{"formula": "La-Pd-Ag compound La4PdAg3", "sg": "Pmm2, #25", "case": "(001) biaxial strain, ε = +0.75%", "xc": "HSE06", "calculated band gap [eV]": 0.00}